DFT results

YTc4Si2 (Cmmm) was studied in linear response in LDA, where its largest Stoner product equals 0.45. Within linear response in LDA, Pd$_3$BH (R3c) is found to have a largest Stoner product of 0.26.